Calculated properties

Crystal & Space group & System & Functional & Result \\
\hline
ScCoTeSe & P3m1 & (11-20) surface, 3.7 Å film & DFT (LDA) & density of states within about 0.2 eV of the Fermi level 1.161 states/eV per atom \\
hexagonal Ga2SeTe & P6_3mc & two-dimensional crystal, 3-layer slab & DFT (LDA) & cleavage energy 0.16 J/m² \\
tetragonal Co6MnPt & P4/mmm & - & PET-OMat-S (machine-learned potential) & formation energy 0.02 eV per atom \\
orthorhombic AsGa3Sb2 & Cmc2_1 & (110)-oriented surface, 12.4 Å thick film & DFT-PBEsol & mean distance to the nearest neighbour 2.503 Å; distance between the film's outermost nuclei 11.54 Å; shortest distance between two atoms 2.396 Å \\